Calculated properties

We ran r2SCAN ΔSCF on r2SCAN+rVV10 geometries on a surface Ni atom (bonded to 5 Si, and to 2 Si of the adsorbate; 0.3 Å above the adsorbate-free surface's top heavy atom) beside intact adsorbed Si2H6 on clean (010)-oriented NiSi surface (Pnma convention, b shorter than a and c) (adsorbed at a surface density of 0.89 × 10¹⁴ per cm²) (remark: its lab check passed, but had no case like this; the thin slab distorts; the surface is metastable, as it has a lower form; its calibration, in a metal, may not carry over; at best metastable, as a reacted form is lower) and found that its Ni 2p3/2 binding energy (referenced to the Fermi level, calibrated to one measured line) is 853.49 eV.

When a Ni atom (bonded to 4 C, and to 2 Ni and 2 Al of the surface) of intact adsorbed Ni(CO)4 on bare NiAl(110) surface (adsorbed at a surface density of 1.08 × 10¹⁴ per cm²) is calculated with r2SCAN ΔSCF on r2SCAN+rVV10 geometries (remark: its lab check passed, but had no case like this; partly dissociated, with a bond stretched by over 18%; at best metastable, as a reacted form is lower; less sure for a transition metal in a compound), the Ni 2p3/2 binding energy (referenced to the Fermi level, calibrated to one measured line) is 854.17 eV, the E<sub>B</sub>(Ni 2p3/2) − E<sub>B</sub>(substrate Ni 2p3/2) is 1.30 eV, the Ni 2p3/2 initial-state shift vs. the substrate line is 1.27 eV and the relaxation contribution to the Ni 2p3/2 chemical shift with respect to the substrate peak is 0.03 eV.